First-principles data

amorphous In-Zn oxide (In:Zn = 1:2), O atom (neighbours Zn at 1.89 Å (which has 4 O), Zn at 1.90 Å (4 O), In at 2.19 Å (5 O); 3.12 Å from the defect) at an O vacancy (charge 0; the missing O was bonded to 2 In and 2 Zn; nearest metals Zn at 1.5 Å, Zn at 1.6 Å, In at 2.3 Å, In at 2.6 Å and Zn at 2.9 Å) | r²SCAN ΔSCF (remark: not checked against measurements; a learned potential made the glass) | core-level O 1s binding-energy shift (relative to its element's mean in the defect-free film) -0.02 eV
overlayer of Al2O3 on (001)-oriented InP terminated by indium atoms, O atom (bonded to 1 P at 1.54 Å and 1 Al at 1.79 Å with an angle of 119°; bonded to the added P; 0.7 Å into the amorphous Al2O3 from the interface) at P on In's site (charge +2; 0.4 Å into the InP from the interface) in a stack | HSE06 ΔSCF (remark: atoms' shifts narrowly missed their lab check; one small model of the interface; includes a wider rearrangement of the stack; atoms move off their sites) | core-level O 1s binding-energy shift (relative to the mean line inside the amorphous Al2O3 without the defect) 1.78 eV
a-Al2O3/ML-MoS2, O atom (bonded to 2 Al at 1.71 to 1.72 Å with an angle of 116°; 0.0 Å from the defect's centre; 1.1 Å into the amorphous Al2O3 from the interface) at an O dangling bond (backed by two Al) (charge -1; 1.1 Å into the amorphous Al2O3 from the interface) in a stack | PBEsol ΔSCF on HSE06+D3(BJ) geometries (remark: atoms' shifts narrowly missed their lab check; one small model of the interface; includes a wider rearrangement of the stack; not converged with the cell's size) | core-level O 1s binding-energy shift (relative to the mean line inside the amorphous Al2O3 without the defect) -2.05 eV | initial-state part of the O 1s shift (relative to the mean line inside the amorphous Al2O3 without the defect) -1.60 eV
α-cristobalite SiO2(101) with 4.9 single silanols per nm², O atom (in C8H21HfN2O2; bonded to H and C; accepting 2 H bonds from O, donating an H bond to O) of the adsorbed product of the step O-Hf(NEtMe)3* + glycol → O-Hf(NEtMe)2(OCH2CH2OH)* + HNEtMe (earlier: Hf(NEtMe)4 binds at O-H and loses NEtMe as HNEtMe), coverage 0.61 per nm² | PBEsol ΔSCF on r²SCAN+rVV10 geometries (remark: not checked against measurements; the product may have lower forms) | core-level O 1s binding-energy shift (relative to O bonded to H and C in gaseous glycol, a mean over 2 such atoms) 0.18 eV